First-principles data

orthorhombic ordered Ta$_{0.5}$Nb$_{0.5}$N in Imm2, orthorhombic by SevenNet-0 (machine-learned potential) => bulk modulus B$_{0}$ 329 GPa
Si2GeN4 in P21/m, (010) surface, 7.4 Å film by MACE-MPA-0 (machine-learned potential) => surface energy per unit area 2.3 J m-2
monoclinic GeSi$_{8}$C$_{3}$ in Cm, monoclinic, neutral carbon monovacancy (site 2 of 3), 36-site supercell, all Δμ = 0 relative to the elemental phases by GGA-PBE => defect formation enthalpy ΔH$_{f}$ 0.9 eV
orthorhombic ordered Hf$_{0.5}$Zr$_{0.25}$Ti$_{0.25}$O$_{2}$ in C222, orthorhombic by GGA-PBE (remark: doubtful: the cell and its end members may not have kept one structure) => ΔH$_{mix}$ relative to HfZrO$_{4}$ (I-4m2) and HfTiO$_{4}$ (I-4m2) 4.705 meV atom⁻¹
orthorhombic iron tetraboride (010) surface in Pnnm, orthorhombic, 7.9 Å slab by GGA-PBE (remark: doubtful: it includes the strain energy of another functional's geometry) => surface energy per unit area 3.5 J m-2
stannite SnHgCu$_{2}$Se$_{4}$, neutral selenium interstitial, 32-site supercell, all Δμ = 0 relative to the elemental phases by LAK (remark: doubtful: it includes the strain energy of another functional's geometry) => defect formation enthalpy ΔH$_{f}$ 2.6 eV
tetragonal bismuth oxyselenide in I4/mmm, tetragonal, neutral bismuth monovacancy, 25-atom simulation cell by GGA-PBE => average nearest-neighbor outward relaxation at the defect site 0.179 angstrom, displacement d$_{max}$ of the most displaced host atom 0.180 angstrom
CrB4 in Immm, (110) surface, 4.8 Å film by DFT-LDA (remark: doubtful) => average distance from each atom to its closest neighbor 1.735 angstrom, geometric slab thickness excluding atomic radii 3.089 angstrom, minimum distance between any two atoms 1.631 angstrom
rock-salt zinc oxide, hydrogen-for-oxygen substitution, x_H = 6.25% by GGA-PBEsol => unit-cell edge length a 4.282 angstrom, ⟨d⟩ from the doped site to its 6 NNs 2.171 angstrom, ΔV$_{atom}$/V$_{atom}$ 1.183 %
cubic titanium in Fm-3m, cubic, neutral hydrogen at an interstitial site, 27-site supercell, all Δμ = 0 relative to the elemental phases by GGA-PBEsol => defect formation enthalpy ΔH$_{f}$ -0.8 eV
rhombohedral PbSiCS in R3m, rhombohedral, 2D slab, 2L by HSEsol (remark: doubtful) => valence band maximum below the vacuum level 4.5 eV
monoclinic hafnium tetrabromide in P2/c, monoclinic by rev-vdW-DF2 => heat of formation -1.7 eV atom⁻¹; vs expt.: HfBr4 (Pa-3): formation enthalpy -767.3 kJ/mol, or -1.591 eV/atom (298.15 K)
TiC in P63/mmc, (0001) surface, 4.3 Å film by rVV10 (remark: doubtful: it includes the strain energy of another functional's geometry) => surface energy per unit area 1.8 J m-2; vs expt.: TiC (Fm-3m): mean surface energy 1.19 J/m² (polycrystal)
trigonal AlGa$_{2}$As$_{3}$ in P3m1, trigonal, neutral arsenic monovacancy (next to 4 Ga), 24-atom simulation cell by revPBE (remark: doubtful: the moment doesn't fit the electron count, so bands are partly filled on this k-mesh) => total spin magnetic moment of the cell 0.775 μ_B, largest on-site spin moment 0.052 μ_B
monoclinic ordered HfSnSe$_{1.5}$S$_{2.5}$ in Cm, monoclinic by PBE+D3(BJ) => average distance from S to its 3 nearest neighbors 2.567 angstrom, average distance from Se to its 3 nearest neighbors 2.687 angstrom
MoSi2-type Au$_{2}$Al (001) surface, 8.8 Å slab by r²SCAN (remark: doubtful) => density of states within about 0.2 eV of the Fermi energy 0.309 states/eV per atom
TaWMoSi6 in Fmm2, (100) surface, 4.6 Å film by GGA-PBEsol => surface energy per unit area 2.3 J m-2
arsenic telluride, 2D slab by PBE+rVV10L => valence band maximum below the vacuum level 4.7 eV
PdNiSi2 in P21/m, (001) surface, 11.7 Å film by GGA-PBEsol => surface energy per unit area 1.9 J m-2
tetragonal ordered AlAs$_{0.5}$Sb$_{0.5}$ in P-4m2, tetragonal by GGA-PBE => calculated largest spacing between adjacent energy levels near the Fermi level 1.111 eV, calculated gap between the highest occupied and lowest unoccupied levels 1.111 eV
AuCu in P-6m2, (11-20) surface, 8.6 Å film by r²SCAN => surface energy per unit area 1.1 J m-2
orthorhombic ordered MoAs$_{0.5}$P$_{0.5}$ (010) surface in Pmc2$_{1}$, orthorhombic, 12.8 Å slab by GGA-PBE => density of states within about 0.2 eV of the Fermi energy 0.621 states/eV per atom
monoclinic Al$_{2}$GaN$_{2}$As (100) surface in P2$_{1}$, monoclinic, 10.3 Å slab by HSE06@PBE => conduction band minimum below the vacuum level 3.6 eV
NiSi, (001) film, about 11 Å thick, with Ge for the outermost Si by GGA-PBE => density of states within about 0.2 eV of the Fermi energy 0.394 states/eV per atom